rhombohedral TlSbF<sub>6</sub> (#148)
functional: r²SCAN+rVV10
ρ: 5.95 g/cm^3
E<sub>compound</sub> − E<sub>competing</sub> phases: -167 meV per atom
E<sub>coh</sub> per atom: 3.81 eV per atom

leiteite ZnAs<sub>2</sub>O<sub>4</sub>
functional: r²SCAN+D4
ρ: 4.66 g/cm^3
E<sub>compound</sub> − E<sub>competing</sub> phases: -14 meV per atom
experiment: density = 4.62 g/cm³ (leiteite, single crystal)